Crystal; Space group; Case; Functional; Remark; Result
intermetallic Hf6ZnSn2; -; (10-10)-oriented film, thickness: approx. 13 Å, indexing: ordered cell, substitution: Sb for outermost Sn; HSE06; -; computed band gap Eg 0.0 eV
intermetallic Ru3RhAl4; P4/mmm; Zn substituting for Al (Zn_{Al}) (next to 4 Rh and 4 Ru), on 1 of 16 sublattice sites; TM; -; electronic DOS in a window of about ±0.4 eV centered on the Fermi energy 0.614 states/eV per atom
Sr2Cu4GaSn3; P-4m2; neutral Xe interstitial, 30-atom cell, from the pure elements; r2SCAN; -; formation energy 5.2 eV
intermetallic W7Cr6; R-3m; -; BEEF-vdW; doubtful: it includes the strain energy of another functional's geometry; formation energy 0.1 eV atom⁻¹
intermetallic RhPt4; I4/m; -; PBEsol; doubtful: the average over energy may be far from the value at the Fermi level itself, and can even change the other way; electronic DOS in a window of about ±0.4 eV centered on the Fermi energy 1.564 states/eV per atom
MgB4; Pnma; Cu substituting for Mg, 1 in 8; rVV10; doubtful: it includes the strain energy of another functional's geometry; substitution energy E_sub 1.7 eV
Cu4Ca2SiGe; P-3m1; -; PBEsol; -; V/N 18 A^3/atom
Pd8In2Bi; P4/mmm; -; HSEsol; -; electronic DOS in a window of about ±0.4 eV centered on the Fermi energy 0.231 states/eV per atom
Pd4La2GeAs3; C222; P substituting for As (P_{As}) (5-fold site), on 1 of 9 sublattice sites; r²SCAN+SOC; -; electronic DOS in a window of about ±0.4 eV centered on the Fermi energy 0.406 states/eV per atom
titanium tin bismuth nitride (Ti4SnBiN2); P-6m2; As substituting for Bi (As_{Bi}), on 1 of 4 sublattice sites; OFR2; doubtful: it includes the strain energy of another functional's geometry; substitution energy E_sub -1.3 eV
intermetallic Ru2CoAl3; P-3m1; (11-20) surface, 10.4-Å-thick slab; SOGGA; -; workfunction 4.8 eV
yttrium gallium silicide (Y2GaSi2); Immm; (100) surface, 4.0-Å-thick slab; PBEsol; -; computed band gap Eg 0.0 eV
stannite CdCu2GeTe4; -; Si substituting for Te (Si_{Te}), on 1 of 16 sublattice sites; MACE-MPA-0 (machine-learned potential); -; substitution energy E_sub 1.5 eV
In2Ga4Te3Se3; Cm; sheet, 1 layer; HSE06+D3(BJ); -; computed band gap Eg 2.1 eV
Au2AgZn; R-3m; (11-20) surface, 4.3 Å film; r2SCAN; -; workfunction 4.5 eV
Al6As5Sb; Pm; neutral Al-site vacancy (V_{Al}) (site 2 of 6), cell size N_atoms = 24; AM05; doubtful; "total magnetization of the cell 0.050 μ_B; maximum local spin moment 0.004 μ_B"
CoNi2Cu; I4/mmm; -; EAM (force field); -; "GH 75.61 GPa; isotropic Young's modulus in the Voigt–Reuss–Hill (VRH) scheme 197.2 GPa; elastic stiffness constant C11 223.9 GPa; elastic stiffness constant C12 139.7 GPa; elastic stiffness constant C13 140.1 GPa; elastic stiffness constant C33 223.6 GPa"
La3GaO; C2/m; (110) surface, 12.4 Å film; HSE06; -; electronic DOS in a window of about ±0.2 eV centered on the Fermi energy 0.609 states/eV per atom
Ga3In2P4As; Cm; neutral In-site vacancy (V_{In}) (next to 4 P), cell size N_atoms = 30; r2SCAN; -; "computed largest spacing between adjacent energy levels near the Fermi level 1.267 eV; computed ε(lowest unoccupied) − ε(highest occupied) 0.000 eV"
intermetallic Co4PtNi4; I4/mmm; -; PET-OMat-S (machine-learned potential); -; "elastic stiffness constant C44 139.8 GPa; Poisson's ratio (Hill) 0.280; polycrystalline longitudinal sound velocity 5.476 km/s; transverse sound velocity vt of the polycrystalline aggregate 3.026 km/s; Debye characteristic temperature from elastic data 446.0 K"
intermetallic CoNi5Cu10; Cmmm; -; r2SCAN; -; average distance from Co to its 12 nearest neighbors 2.512 Å
intermetallic HfAuAl; P-6m2; (11-20) surface, 4.4-Å-thick slab; r2SCAN; -; E_surf 1.7 J m⁻²
CuC4N2H4Cl2; C2/m; freestanding sheet, layer count 2; HSE06+D3; -; "distance between the outermost atomic planes 9.915 Å; mean spacing of neighbouring layers 5.984 Å"
Hf4Se7Te; P3m1; Sb substituting for Se (site 6 of 7), 1 in 21; rVV10; -; substitution energy E_sub 2.5 eV
palladium platinum silicide (PdPt2Si2); P4/mbm; -; r2SCAN; -; "electronic DOS in a window of about ±0.4 eV centered on the Fermi energy 0.151 states/eV per atom; GH 42.28 GPa; isotropic Young's modulus in the Voigt–Reuss–Hill (VRH) scheme 118.8 GPa; elastic stiffness constant C11 261.6 GPa; elastic stiffness constant C12 184.4 GPa; elastic stiffness constant C13 189.0 GPa"
intermetallic Ta8Pt; Fmmm; W substituting for Ta (W_{Ta}) (next to 8 Ta), on 1 of 32 sublattice sites; r²SCAN+D3(BJ); -; electronic DOS in a window of about ±0.4 eV centered on the Fermi energy 0.818 states/eV per atom
BaInGe; P3m1; (11-20) surface, 11.4 Å film; LDA; doubtful: it includes the strain energy of another functional's geometry; E_surf 0.8 J m⁻²
neodymium nickel antimonide (NdNi2Sb2); P4/nmm; -; r2SCAN; -; V/N 20 A^3/atom
magnesium palladium arsenide (Mg2Pd3As2); C2/m; (010) surface, 9.2-Å-thick slab; PBEsol; -; electronic DOS in a window of about ±0.2 eV centered on the Fermi energy 0.451 states/eV per atom
lithium arsenide (Li3As); P6_3/mmc; neutral interstitial Li (Li_{i}), supercell size: 24 atoms, chemical potential limit: As-rich; TPSS; -; formation energy 1.8 eV
magnesium vanadium oxide (Mg3V2O8); Cmce; Ti substituting for vanadium (Ti_{V}), on 1 of 4 sublattice sites; r2SCAN; doubtful: the k-points may have missed a band edge, or a crossing of bands; computed ε(lowest unoccupied) − ε(highest occupied) 0.017 eV
Zn2Ti2In3ScN2; Fmmm; -; PBEsol; -; formation energy -0.2 eV atom⁻¹